Computed values

Crystal, Symmetry, System, Method, Work function [eV]
Ga₂Zn₂MgBa, P3̄m1, "(112̄0) surface plane, 6.6 Å slab", HSE12s, 3.40
BaCd, Pm-3m, "(110) surface, 8.8 Å film", DFT-PBEsol, 2.60
InZnSr₄, -, "(110)-oriented film, ≈8 Å thick, In → Cd substitution at the outermost In sites", optB88-vdW, 2.83
Co₂N, Pnnm, "(100) surface plane, 6.3 Å slab", TASK, 4.15